[r2SCAN and r2SCAN+rVV10] tetragonal AgMg2InTe4 (silver magnesium indium telluride) [I-42m] (remark: signs depend on the cell's orientation): lattice contribution to the linear electro-optic coefficient r63 = -1.05 pm/V, lattice contribution to the linear electro-optic coefficient r41 = -0.29 pm/V
[r2SCAN+SOC] tetragonal Cd2TeSe [P-4m2], electrons: thermoelectric power (TEP) at 600 K with doping of 1e+18 per cubic centimetre = -286 uV/K, thermoelectric power (TEP) at 600 K with doping of 1e+19 per cubic centimetre = -121 uV/K
[r2SCAN+U] Ta2VO6 [C2/m], at 600 K: upper cut-off frequency enclosing 50% of the integrated spectral thermal conductivity κ(ω) for 100 nm grains = 79 cm-1, upper cut-off frequency enclosing 90% of the integrated spectral thermal conductivity κ(ω) for 100 nm grains = 486 cm-1
[r2SCAN+rVV10] rhombohedral As2S3 [R-3m] (remark: has imaginary modes; without LO-TO splitting): top zone-centre optical mode = 343 cm-1
[r2SCAN+rVV10] orthorhombic Cs2VS3 (cesium vanadium sulfide) [Cmcm]: magnetization = 0.065 T
[r2SCAN+U] triclinic BaVF6 (barium vanadium fluoride) [P-1]: vibrational Helmholtz free energy at 50 K = 49 meV atom⁻¹, vibrational Helmholtz free energy at 100 K = 46 meV atom⁻¹, vibrational Helmholtz free energy at 200 K = 31 meV atom⁻¹, vibrational Helmholtz free energy at 298 K = 7 meV atom⁻¹, vibrational Helmholtz free energy at 600 K = -106 meV atom⁻¹, vibrational Helmholtz free energy at 1000 K = -313 meV atom⁻¹
[r2SCAN] hexagonal Mg3BO6H3 [P6_3/m]: ε_∞ = 2.62, ionic dielectric constant = 5.39, n = 1.62, optical birefringence = 0.029, reflectance in the transparent region below the gap = 0.056, α_el = 9.26 Å³ per formula unit
[r2SCAN+SOC] trigonal Na2PtC2 (sodium platinum carbide) [P-3m1] (remark: The undoped crystal's own electrons and holes change the coefficient by 10 μV/K or more up to 10¹⁹ per cm³ at 300 K, up to 10²⁰ at 600 K and up to 10²⁰ at 900 K, and the second set's often at heavier doping and lower temperature too. Those values, of which some even have their sign reversed, hang on the gap, and on giving electrons and holes the same relaxation time. r2SCAN usually makes a gap too narrow. HSE06 gives these bands a gap of 0.62 eV): undoped conductivity σ along lattice vector a divided by scattering time τ at 300 K = 0.089 ×10¹⁸ per Ω m s, undoped conductivity σ along lattice vector a divided by scattering time τ at 600 K = 1.1 ×10¹⁸ per Ω m s, undoped conductivity σ along lattice vector a divided by scattering time τ at 900 K = 3.2 ×10¹⁸ per Ω m s, undoped electrical conductivity over relaxation time along the c axis at 300 K = 0.57 ×10¹⁸ per Ω m s, undoped electrical conductivity over relaxation time along the c axis at 600 K = 7.1 ×10¹⁸ per Ω m s, undoped electrical conductivity over relaxation time along the c axis at 900 K = 20 ×10¹⁸ per Ω m s